Y diffusion in Rh (bulk) was studied in GGA-PBEsol (remark: the same calculation in r2SCAN missed its lab check), where its Em(Y_Rh–V_Rh) equals 1.94 eV.